DFT results

r2SCAN+rVV10 gives amorphous Ge50As18Se16Te16 (remark: a learned potential made the glass) a dens. of 5.113 g/cm^3, a Young's modulus of elasticity of 38.3 GPa, a mean coordination number ⟨r⟩ of 3.19, a bond length (mean) of 2.531 angstrom and a formation energy E_f of 0.0375 eV atom⁻¹.
r²SCAN predicts that glassy B–P–Si–O (18.5 at.% B, 9.1 at.% P, 7.3 at.% Si and 65.1 at.% O) (remark: a learned potential made the glass) has a dielectric constant κ (static) of 4.16.
r2SCAN+rVV10 predicts that amorphous Si52Na20P16B12 oxide (remark: a learned potential made the glass) has a dens. of 2.318 g/cm^3, a Young's modulus of elasticity of 48.3 GPa, a mean coordination of the cations of 4.15, a bond length (mean) of 1.781 angstrom and a formation energy E_f of -2.72 eV atom⁻¹.
r²SCAN gives glassy Al–Si–Sr–O–N (20.2 at.% Al, 15.5 at.% Si, 3.1 at.% Sr, 54.4 at.% O and 6.7 at.% N) (remark: a learned potential made the glass) an energy of formation of -2.828 eV atom⁻¹.
r2SCAN+rVV10 gives glassy Hf–Ti–Al–O (17.5 at.% Hf, 11 at.% Ti, 5.8 at.% Al and 65.7 at.% O) (remark: a learned potential made the glass) a dens. of 6.919 g/cm^3, a Young's modulus of elasticity of 139 GPa, a mean coordination of the cations of 5.89, a bond length (mean) of 2.016 angstrom and a formation energy E_f of -3.50 eV atom⁻¹.
r2SCAN with HSE06's shift predicts that glassy GeSeS (atomic ratio Ge:Se:S = 5:63:32) (remark: a learned potential made the glass) has a n at 1550 nm of 2.415.
r2SCAN with HSE06's shift predicts that glassy In–Zn–O (38.4 at.% In, 2 at.% Zn and 59.6 at.% O) (remark: a learned potential made the glass) has a n at 633 nm of 2.175.
a learned potential predicts that glassy Al–La–Si–O (19.5 at.% Al, 14.4 at.% La, 5.1 at.% Si and 61 at.% O) has a dens. of 4.308 g/cm^3, an atomic number density of 71.10 atoms/nm³ and an average cation CN of 5.239.
r²SCAN gives amorphous Si52La22Y17Al9 oxide (remark: a learned potential made the glass) a dielectric constant κ (static) of 10.4.
r2SCAN with HSE06's shift gives glassy Si–Al–P–O (17.7 at.% Si, 12.9 at.% Al, 4.2 at.% P and 65.2 at.% O) (remark: a learned potential made the glass) a calculated Tauc band gap of 6.70 eV and a n at 633 nm of 1.515.
r2SCAN+rVV10 predicts that glassy Al–Si–Ba–Sr–O (28.2 at.% Al, 6.4 at.% Si, 3.2 at.% Ba, 2 at.% Sr and 60.2 at.% O) (remark: a learned potential made the glass) has a dens. of 3.284 g/cm^3, a Young's modulus of elasticity of 104 GPa, a mean coordination of the cations of 4.75, a bond length (mean) of 1.972 angstrom and a formation energy E_f of -3.20 eV atom⁻¹.
r²SCAN gives glassy Al–Ti–Hf–O (13.9 at.% Al, 13.2 at.% Ti, 8.6 at.% Hf and 64.3 at.% O) (remark: a learned potential made the glass) a dielectric constant κ (static) of 16.8.
r2SCAN+rVV10 predicts that glassy GaGeSbSe (atomic ratio Ga:Ge:Sb:Se = 13:23:23:41) (remark: a learned potential made the glass) has a dens. of 5.128 g/cm^3, a Young's modulus of elasticity of 33.2 GPa, a mean coordination number ⟨r⟩ of 3.12, a bond length (mean) of 2.563 angstrom and a formation energy E_f of -0.189 eV atom⁻¹.
r2SCAN+rVV10 predicts that glassy Zn–Al–In–O (38.1 at.% Zn, 7.1 at.% Al, 2.4 at.% In and 52.4 at.% O) (remark: a learned potential made the glass) has a dens. of 5.220 g/cm^3, a Young's modulus of elasticity of 96.8 GPa, a mean coordination of the cations of 4.17, a bond length (mean) of 1.964 angstrom and a formation energy E_f of -1.85 eV atom⁻¹.
r2SCAN with HSE06's shift gives glassy Si–Mg–B–O–N (29.6 at.% Si, 9.4 at.% Mg, 2.1 at.% B, 33.6 at.% O and 25.3 at.% N) (remark: a learned potential made the glass) a calculated Tauc band gap of 5.36 eV and a n at 633 nm of 1.743.
r2SCAN+rVV10 predicts that glassy GeSiSe (atomic ratio Ge:Si:Se = 36:14:50) (remark: a learned potential made the glass) has a dens. of 4.288 g/cm^3, a Young's modulus of elasticity of 28.3 GPa, a mean coordination number ⟨r⟩ of 3.00, a bond length (mean) of 2.441 angstrom and a formation energy E_f of -0.173 eV atom⁻¹.